Simulation summary

r2SCAN predicts that the (303̄2) surface plane of GaRhZr (space group P6̄2m) has a surface energy of 1.8 J/m2.
r2SCAN predicts that the (112) surface plane of B₂Fe₅Si (space group I4/mcm) has a surface energy of 2.4 J/m2.
r²SCAN+rVV10 gives the (011) surface plane of Cu₂GeTe₃ (space group Imm2) a surface energy of 0.5 J/m2.
r2SCAN gives the (112) surface plane of O₈SiZr₃ (space group I4̄2m) a surface energy of 1.5 J/m2.
r2SCAN predicts that the (101) surface plane of Be₂CuGaS₄ (space group I4̄2m) has a surface energy of 0.7 J/m2.
r²SCAN+rVV10 predicts that the (213̄0) surface plane of GaNO₂Zn₂ (space group P6₃mc) has a surface energy of 1.7 J/m2.
r2SCAN predicts that the (111) surface plane of LiPd₄Zn₈ (space group I4/mmm) has a surface energy of 1.2 J/m2.
r2SCAN predicts that the (110) surface plane of Mo₅Ti (space group C2/m) has a surface energy of 3.1 J/m2.
r2SCAN predicts that the (100) surface plane of BaCu₂Ge (space group Pmmn) has a surface energy of 0.8 J/m2.
r2SCAN gives the (111) surface plane of FeGa₃ (space group P4₂/mnm) (non-spin-polarized) (remark: may be polar) a surface energy of 1.4 J/m2.
r2SCAN predicts that the (112) surface plane of CuGe₂Hf (space group P4/nmm) has a surface energy of 1.5 J/m2.
r2SCAN predicts that the (101) surface plane of BaS₂Zn (space group Pnma) has a surface energy of 0.5 J/m2.
r2SCAN gives the (101) surface plane of Mo₃Ti (space group Immm) a surface energy of 3.2 J/m2.
r²SCAN+rVV10 gives the (010) surface plane of Bi₂Ca (space group Cmcm) a surface energy of 0.5 J/m2.
r2SCAN predicts that the (10-11) surface of Hf2GaC (space group P63/mmc) has a surface energy of 2.2 J/m2.
r2SCAN gives the (100) surface plane of BHf₅N₄ (space group I4/m) a surface energy of 2.2 J/m2.